Simulation summary

We ran r2SCAN+rVV10 on NbO2Cl in Pnma and found that its incompressibility is 36 GPa. We ran r2SCAN+rVV10 on La3SbSe3 in Cc and found that its average volume per atom is 28 Å³/atom. We ran DFT (r2SCAN) on Ba5Ti3O11 in Amm2 and found that its calculated electronic band gap is 2.6 eV. When Ti3NiB2 in Pmmm is calculated with DFT (PBE), the enthalpy of formation is -0.7 eV/atom.